When the reaction O-H* + MoO2Cl2 → O-MoO2Cl* + HCl at a full inhibitor layer of aniline (bound by aniline + OH* → C6H6N* + H2O; 3.4 per nm²), less one molecule per cell, on a-SiO$_2$ (4.1 OH/nm²) (1.45 nm² of surface per supercell) is calculated with rev-vdW-DF2//r²SCAN+rVV10 (remark: not checked against measurements; one patch of a glass that a learned potential made; the slab has a lower form), the E$_{TS}$ − E(separated reactants) is 0.36 eV, the barrier height measured from the adsorbed state is 0.94 eV, the ΔE$_{rxn}$ (separated reactants → adsorbed products) is -0.01 eV and the E(separated products) − E(separated reactants) is 0.20 eV.
We ran rev-vdW-DF2 on the reaction 9 RhSi(s) + Si3H8(g) → 3 Rh3Si4(s) + 4 H2(g) (remark: not checked against measurements) and found that its reaction energy (electronic) is -0.94 eV, its reaction Gibbs energy at 200 °C with all gaseous species at partial pressures of 1 bar is -2.38 eV, its reaction Gibbs energy at 300 °C with all gaseous species at partial pressures of 1 bar is -2.64 eV and its reaction Gibbs energy at 400 °C with all gaseous species at partial pressures of 1 bar is -2.91 eV.
We ran ωB97M-V//r²SCAN+rVV10 on bis(ethylcyclopentadienyl)ruthenium adsorbed on a full inhibitor layer of butanethiol (bound by BuSH + OH* → C4H9S* + H2O; 3.0 per nm²), less one molecule per cell, on hydroxylated monoclinic ZrO2(-111), with 4.5 bridging OH per nm² (1.33 nm² cell) (remark: not checked against measurements; includes a rearrangement of the surface) and found that its E$_{ads}$ of the molecule (negative = bound) is -1.25 eV.
When the isolated neutral Co–Pt diatomic system (unrestricted formalism, lowest electronic state obtained) is calculated with scalar-relativistic r²SCAN, the number of unpaired electrons (n$_α$ − n$_β$) at r = 0.9 Å is 3, the number of unpaired electrons (n$_α$ − n$_β$) at r = 1 Å is 3, the number of unpaired electrons (n$_α$ − n$_β$) at r = 1.1 Å is 3, the number of unpaired electrons (n$_α$ − n$_β$) at r = 1.2 Å is 3, the number of unpaired electrons (n$_α$ − n$_β$) at r = 1.3 Å is 3 and the number of unpaired electrons (n$_α$ − n$_β$) at r = 1.4 Å is 3.
We ran LAK on r²SCAN geometries on an O atom (bonded to 4 Zn; 3.51 Å from the defect) at an O vacancy (charge +2; the missing O was bonded to 1 Ga and 3 Zn; nearest metals Zn at 2.1 Å, Zn at 2.2 Å, Zn at 2.3 Å, Ga at 2.4 Å and Zn at 3.5 Å) in Ga-Zn-O in the amorphous phase (Ga:Zn at. ratio 1:5) (remark: such values missed their lab check; a learned potential made the glass; includes a lasting rearrangement of the glass) and found that its ¹⁷O NMR quadrupolar coupling parameter C_Q is -2.62 MHz.
We ran DD-PBE0 on HSE06 geometries on the Si-Li pair (SiGa–LiZn) in InGaZnO$_4$ (P2/m) (Ga and Zn ordered in rows, charge +1, spin 1/2, about C1 symmetry, nucleus: O with 1 Ga at 1.92 Å, 1 Li at 2.02 Å and 1 Zn at 2.03 Å, with the most spin) and found that its ¹⁷O isotropic hyperfine coupling constant is -50.4 MHz, its ¹⁷O anisotropic HFCC A$_{aniso}$ (A∥ = A$_{iso}$ + 2A_aniso) is -128 MHz, its quadrupolar coupling constant χ of oxygen-17 is -13.9 MHz and its Voronoi spin population of the atom is 0.851 electrons.
We ran r2SCAN on an O atom (bonded to 2 Ga and 1 Zn; 2.60 Å from the defect) at an O vacancy (charge +2; the missing O was bonded to 2 In and 2 Zn; nearest metals Zn at 2.2 Å, In at 2.4 Å, In at 2.5 Å, Zn at 2.7 Å and Ga at 3.4 Å) in amorphous 3:1:1 indium-gallium-zinc oxide (remark: such values missed their lab check; a learned potential made the glass) and found that its ¹⁷O NMR quadrupolar coupling parameter C_Q is 5.74 MHz and its electric field gradient asymmetry parameter is 0.30.
We ran r²SCAN-D4//ωB97X-D3(BJ) on the gas-phase dissociative ionization e⁻ + AcOMe → OAc⁺ (rearranged) + CH3 + 2 e⁻ (parent molecule: methyl acetate) and found that its thermochemical reaction threshold ΔE(0 K) is 11.21 eV.